Calculated properties

crystal, space group, system, method, remark, result
(100) orthorhombic MnBaN3 surface, "Cmcm, no. 63", 6.2 Å film, GGA-PBEsol, "doubtful: the cells may differ in a second way, such as a distortion that only some of them made, so their differences needn't come from the stated change", surface energy 1.28 J/m^2
tetragonal YLiFr2At6, "I4/mmm, no. 139", "Te_At defect, 1 in 18", HSE, -, computed largest E_g near the Fermi energy 2.071 eV; computed E_LUMO − E_HOMO 0.823 eV; total spin moment m_s of the cell 1 μB; largest atomic spin magnetic moment 0.501 μB
Ca3SnSe4, -, "(110) film, about 12 Å thick ({100} on the underlying cubic axes), with Cd for the outermost Ca", GGA-PBEsol, -, avg. NN distance r_NN 2.782 Å; thickness d from the bottommost to the topmost atom 8.961 Å; first-neighbor distance from a substitutional site to the film's host atoms 2.719 Å
tetragonal NbSc2Si2, "P4/mbm, no. 127", "W_Nb defect, 1 in 6", HISS, -, DOS within ~0.4 eV of E_F 0.448 states/eV per atom